Calculated properties

LAK on r²SCAN geometries run on amorphous 1:2:1 indium-gallium-zinc oxide, O atom (bonded to 1 Ga and 3 Zn at 1.88 to 2.08 Å), defect-free, melt-quenched sample 1 (remark: such values missed their lab check; a learned potential made the glass) finished: ¹⁷O C_Q = -2.49 MHz
r²SCAN run on non-crystalline InGaZnO₄, O atom (bonded to 2 Ga and 1 Zn; 2.94 Å from the defect) at an O vacancy (charge +2; the missing O was bonded to 2 In and 1 Ga; nearest metals In at 2.3 Å, In at 2.5 Å, Ga at 3.0 Å, In at 3.2 Å and Ga at 3.4 Å) (remark: such values missed their lab check; a learned potential made the glass) finished: ¹⁷O C_Q = 4.50 MHz, asymmetry parameter η of the electric field gradient tensor = 0.54
r²SCAN with semicore states run on amorphous In-Ga-Zn oxide (In:Ga:Zn = 2:1:1), O atom (bonded to 2 In and 2 Zn at 2.08 to 2.22 Å), defect-free, quenched sample 2 (remark: such values missed their lab check; a learned potential made the glass) finished: ¹⁷O C_Q = 2.05 MHz
r²SCAN run on amorphous 3:1:2 indium-gallium-zinc oxide, O atom (bonded to 2 In and 2 Zn at 1.98 to 2.21 Å) (the lower in coupling of 2 such), defect-free, melt-quenched sample 2 (remark: such values missed their lab check; a learned potential made the glass) finished: ¹⁷O C_Q = -1.69 MHz, asymmetry parameter η of the electric field gradient tensor = 0.70
LAK on r²SCAN geometries run on amorphous 10:1:1 indium-gallium-zinc oxide, O atom (bonded to 4 In; 3.53 Å from the defect) at interstitial H (charge +1; as a hydroxyl; nearest metals In at 2.7 Å, In at 2.7 Å, In at 2.8 Å, In at 2.8 Å and In at 2.9 Å) (remark: such values missed their lab check; a learned potential made the glass) finished: ¹⁷O C_Q = 1.96 MHz
LAK on r²SCAN geometries run on amorphous indium-zinc oxide (5:1 In:Zn), O atom (neighbours In at 2.12 Å (which has 4 O), In at 2.14 Å (5 O), In at 2.29 Å (6 O), In at 2.36 Å (6 O); 2.42 Å from the defect) at an O vacancy holding two H (charge 0; as two H on metals; the missing O was bonded to 3 In; nearest metals In at 2.0 Å, In at 2.1 Å, In at 2.3 Å, In at 2.8 Å and In at 3.3 Å) (remark: such values missed their lab check; a learned potential made the glass) finished: ¹⁷O C_Q = 1.92 MHz, asymmetry parameter η of the electric field gradient tensor = 0.54
HSE06 on r²SCAN geometries run on amorphous indium-zinc oxide (1:5 In:Zn), O atom (bonded to 1 In and 3 Zn; 2.84 Å from the defect) at interstitial H (charge +1; as a hydroxyl; nearest metals Zn at 2.3 Å, Zn at 2.4 Å, Zn at 2.4 Å, Zn at 2.5 Å and Zn at 2.9 Å) (remark: such values missed their lab check; a learned potential made the glass; includes a lasting rearrangement of the glass) finished: ¹⁷O C_Q = 2.32 MHz